First-principles data

[HSE06] ordered MgNi2As0.5P1.5 (Amm2), [100], [001] shear strain component = +1.8%: density of states within about 0.2 eV of the Fermi level = 0.294 states/eV per atom, energy relative to the unstrained cell = 0.323 meV/atom, shear stress = 0.441 GPa
[SCAN+rVV10] LaAgCuAl3 (P-6m2), on the lattice of LaAgCuZn3: density of states within about 0.2 eV of the Fermi level = 0.249 states/eV per atom
[PBEsol] Fe2CoIr6 (P-31m), biaxial ε∥ = +3%, (0001) plane: density of states within about 0.2 eV of the Fermi level = 1.044 states/eV per atom, spin polarisation near the Fermi level = -10.59 %, largest spin moment on one atom = 2.627 μB, energy relative to the unstrained cell = 48.10 meV/atom, mean in-plane stress, positive in tension = 18.02 GPa
[OFR2] Mo2BP (P63/mmc), on the lattice of Ta2BP: density of states within about 0.2 eV of the Fermi level = 0.675 states/eV per atom
[rVV10] V3Te2 (I4/mmm): density of states within about 0.2 eV of the Fermi level = 0.788 states/eV per atom, shear modulus (Hill average) = 26.11 GPa, Young's modulus (Hill average) = 68.23 GPa, elastic constant C11 = 156.7 GPa, elastic constant C12 = 67.99 GPa, elastic constant C13 = 19.03 GPa
[r2SCAN] Mn3MoRu2 (P4/mmm) (remark: doubtful): density of states within about 0.2 eV of the Fermi level = 0.723 states/eV per atom, spin polarisation near the Fermi level = 58.08 %, largest spin moment on one atom = 3.422 μB
[HSE06] AlB2 (P6/mmm), -1% uniaxial strain along [0001]: density of states within about 0.2 eV of the Fermi level = 0.105 states/eV per atom, energy relative to the unstrained cell = 1.340 meV/atom, uniaxial stress, positive in tension = -4.653 GPa
[HSE06] La2GaSi2 (P4/mbm), same cell size and shape as Y2GaSi2: density of states within about 0.2 eV of the Fermi level = 0.331 states/eV per atom
[HSE12s+SOC] TaAl (P4/nmm): density of states within about 0.2 eV of the Fermi level = 0.458 states/eV per atom, mean Fermi velocity = 5.885 10⁵ m/s
[AM05] MnSi2 (P6222): density of states within about 0.2 eV of the Fermi level = 0.445 states/eV per atom, spin polarisation near the Fermi level = 57.26 %, largest spin moment on one atom = 1.022 μB
[HSE06] Ti2NbMg (P4/mmm): density of states within about 0.2 eV of the Fermi level = 0.902 states/eV per atom, mean Fermi velocity = 3.199 10⁵ m/s
[LDA] ordered Hf0.5Zr0.5Al (Amm2): density of states within about 0.2 eV of the Fermi level = 0.688 states/eV per atom, mean Fermi velocity = 4.100 10⁵ m/s